First-principles data

Pt3PdCo4 (P4mm) by EAM (force field) => frequency of the lowest Γ-point optical mode (negative values denote imaginary frequencies) 52.80 cm⁻¹
CdAgSbS₄ (C2, No. 5), I-4 order by DFT-HSE06 => atomic volume 27.4 Å3/atom